Simulation summary

| compound | symmetry | theory | remark | result |
|---|---|---|---|---|
| Sn2Cu2Ca | C2/m | hybrid DFT (HSE06) | - | lowest optical phonon at the zone centre (negative if imaginary) 97.26 cm⁻¹ |
| CsC | P-62m | DFT (PBEsol) | - | static dielectric constant 11 |
| ordered HgS0.2Se0.8 | I-4 | DFT (PBEsol) | - | formation energy -0.2 eV per atom |
| PtRh | Pm-3m | PBEsol+DMFT | - | largest lasting moment of a d shell in the paramagnet 0.205 μB; largest instantaneous moment of a d shell 1.286 μB; mass enhancement of the quasiparticles 1.205 |
| K3ClI2 | P-3m1 | TM | - | volume 38 Å³ per atom |
| In2CsRbSe4 | P-6m2 | r²SCAN+D3(BJ)+SOC | - | electron effective mass 0.18 electron masses |
| Ti3HfSi2C6 | P3m1 | OFR2 | doubtful: it includes the strain energy of another functional's geometry | formation energy -0.2 eV per atom |
| KPF6 | R-3 | hybrid DFT (HSE06) | - | computed smallest direct gap 10.06 eV |
| ordered Zn0.25Hg0.75S | R3m | BEEF-vdW | - | lowest optical phonon at the zone centre (negative if imaginary) 18.06 cm⁻¹ |
| Zn3CaS4 | Amm2 | DD-r²SCANH | - | computed smallest direct gap 3.747 eV |
| Mg4LaCa | Immm | vdW-DF-C09 | - | density of states within about 0.2 eV of the Fermi level 0.919 states/eV per atom |
| Zn3InMgCa | I4/mmm | hybrid DFT (HSE06) | doubtful: the cell and its end members may not have kept one structure | energy of mixing from CaMg2Zn3 and CaIn2Zn3 in the P4/mmm structure -9.635 meV/atom |